Within r2SCAN, an O vacancy with extra NH, near the a-La2O3/a-SiO2 interface (0.5 Å into the amorphous La2O3 from interface 1) (remark: one site in one model; a metastable level in HSE06; the glass itself may hold the carrier; the passivant doesn't stay bonded at the defect; includes a wider rearrangement of the stack; an unsure charge correction; its depth differs with its charge; the same calculation in HSE06 missed its lab check) is found to have an E(+4/+3) − EV, with EV of amorphous La2O3 of 0.55 eV.